Computed values

| compound | space group | method | ε∞ (r2SCAN) |
|---|---|---|---|
| K3GaTe3 | P2_1/c, #14 | DFT-r2SCAN | 4.57 |
| Ge8Si15CS48 | P1 | DFT-r2SCAN | 5.29 |
| Tl2HgSnSe4 | I-42m, #121 | DFT-r2SCAN | 9.26 |
| LiTaO2 | P6_3/mmc, #194 | DFT-r2SCAN | 7.37 |
| NaNb3O8 (sodium triniobate) | Ibam, #72 | DFT-r2SCAN | 5.69 |
| BaZnO2 (barium zincate) | P3_121, #152 | DFT-r2SCAN | 3.87 |
| CuHg2AlTe4 | Pmn2_1, #31 | DFT-r2SCAN | 10.87 |
| CaLu2O4 | Pnma, #62 | DFT-r2SCAN | 4.00 |
| SbO(PO4) | C2/c, #15 | DFT-r2SCAN | 3.05 |
| C6O2F4 | P21/c | DFT-r2SCAN | 2.93 |
| Ag2SiO3 (silver metasilicate) | P2_12_12_1, #19 | DFT-r2SCAN | 4.34 |
| YSb3S6 | P21/m | DFT-r2SCAN | 8.99 |
| NiSi3P4 | I-42m, #121 | DFT-r2SCAN | 16.02 |
| Mg4Te3Se | P-4m2, #115 | DFT-r2SCAN | 4.83 |
| Mg3TeO6 (magnesium orthotellurate) | R-3, #148 | DFT-r2SCAN | 3.11 |
| elpasolite-type (NH4)2NaInF6 | - | DFT-r2SCAN | 2.16 |